DFT results

When AlTaCl8 [Cmcm] is calculated with r²SCAN+rVV10, the occupation n_3p per Al atom is 1.5, the occupation n_5d per Ta atom is 3.3, the occupation n_3p per Cl atom is 5.3 and the VBM-referenced center of mass of the occupied Cl 3p partial DOS is -1.80 eV.
When CuZnW2O8 [P1] is calculated with r²SCAN+U, the occupation n_2p per O atom is 4.9 and the VBM-referenced center of mass of the occupied O 2p partial DOS is -2.86 eV.
When C22H20N6NiS4 [P-1] is calculated with r²SCAN+rVV10 shifted to the HSE06 gap, the theoretical absorption edge offset above Eg is 0.14 eV, the direct-transition absorption onset at α = 10 × 10⁴ cm⁻¹ is 2.60 eV, the direct-transition absorption coefficient α(589 nm) is 0.00 per μm and the ideal solar conversion efficiency of a 0.5 micron thick PV cell without phonon-assisted absorption is 15.2 %.
When TlFeMo2O8 [P-3m1] is calculated with HSE06, the size of the largest magnetic moment inside any iron atomic sphere is 4.08 Bohr magnetons.